| compound | theory | barrier to hole capture [eV] |
|---|---|---|
| Ca-doped GaN | HSE06 configuration-coordinate curves (equal parabolas), with PBE+U band edges corrected to HSE06 | 0.0837 |
| As in Al8Ga28N36 | HSE06 configuration-coordinate curves (equal parabolas), with PBE+U band edges corrected to HSE06 | 0.0969 |